Simulation summary

magnesium orthovanadate (space group Cmce, No. 64) (+2.4% [001] uniaxial strain) was studied in PBEsol (remark: without LO-TO splitting), where its maximum zone-center phonon frequency (no LO-TO splitting) equals 909 cm^-1.
TiCr₂Mn (space group F4̄3m, No. 216) was studied in MACE-MPA-0 (machine-learned potential) (remark: without LO-TO splitting), where its maximum zone-center phonon frequency (no LO-TO splitting) equals 252 cm^-1.